Computed values

formula & symmetry & functional & mean distance from S to its 6 nearest neighbours [Å] \\
\hline
Sn3Ge3Se3Te2S & Amm2 & DFT-PBEsol & 2.863 \\